DFT results

With DFT-PBEsol, we obtain for MgZr2C (R-3m, #166) a DOS near E_F (about ±0.2 eV) of 0.393 states/eV per atom, a mean Fermi speed of 3.558 10⁵ m/s, a polycrystalline shear modulus in the Voigt-Reuss-Hill approximation of 60.58 GPa, a Hill-averaged Young's modulus of 149.0 GPa, an elastic tensor component C11 of 237.7 GPa and an elastic tensor component C12 of 44.20 GPa.